Simulation summary

HSE run on monoclinic gallium(III) selenide finished: calculated band gap = 1.96 eV; vs lab value: band gap 2.04 eV (β, 77 K, indirect, electroabsorption)